DFT results

Compound & Symmetry & Method & Remark & Total energy with respect to the Cmmm structure [meV atom⁻¹] \\
\hline
WMn & R-3m, rhombohedral & PET-OMat-S (machine-learned potential) & not the ground state & 230.5 \\
RuFe & R-3m, rhombohedral & WC & not the ground state; doubtful: it includes the strain energy of another functional's geometry & -130.9 \\
Nb2O5 & I4/mmm & SevenNet-0+D3(BJ) (machine-learned potential) & - & 141.4 \\
RuCu & R-3m, rhombohedral & MS2 & doubtful: it includes the strain energy of another functional's geometry & -116.6 \\
NbW & R-3m, rhombohedral & SevenNet-l3i5 (machine-learned potential) & - & 137.3 \\